DFT results

DFT-HSE06 predicts that monoclinic Cs3KAs2O5 (Cm, #8) has a calculated minimum direct band gap of 3.78 eV and a calculated band gap with SOC of 3.78 eV.